{"compound": "monoclinic Sr4AgTa3O12", "space_group": "P2_1/c", "method": "DFT-r2SCAN", "shear elastic modulus [GPa]": 62, "Young modulus [GPa]": 163}
{"compound": "millerite (NiS)", "space_group": "R3m", "system": "(12-32) surface", "method": "DFT-r2SCAN", "specific surface energy [J m⁻²]": 0.65}
{"compound": "tetragonal LiRh4In5", "space_group": "P4/m", "system": "(3 1 0) slab", "method": "r2SCAN+rVV10", "specific surface energy [J m⁻²]": 1.31}
{"compound": "triclinic NiHf11O24", "space_group": "P-1", "system": "non-spin-polarized", "method": "DFT-r2SCAN", "theoretical density [g/cm^3]": 9.76, "atomization energy per atom [eV/atom]": 7.48}
{"compound": "orthorhombic RuOF2", "space_group": "Cmmm", "method": "DFT-r2SCAN", "shear elastic modulus [GPa]": 27, "Young modulus [GPa]": 68}
{"compound": "orthorhombic Zr2ON2", "space_group": "Pnma", "method": "DFT-PBEsol", "calculated VBM–CBM gap [eV]": 0.00}
{"compound": "rutile TiO2", "method": "DFT-r2SCAN", "bulk modulus B_0 [GPa]": 235, "observed": "bulk modulus = 216 GPa (rutile)"}
{"compound": "rhombohedral ordered Cd0.8Zn0.2S", "space_group": "R3m", "method": "DFT-r2SCAN", "theoretical density [g/cm^3]": 4.64, "E_compound − E_competing phases [meV atom⁻¹]": 24, "atomization energy per atom [eV/atom]": 2.86}